Crystal	Space group	Case	Theory	Configuration coordinate displacement ΔQ for the -1/-2 transition [amu^½ Å]	ΔR_max between charge states -1 and -2 [angstrom]
alpha-Al2O3	R-3c	Ag on Al's site, net spin 1 μB at charge -1 and 0 μB at charge -2	r2SCAN meta-GGA	3.77	0.33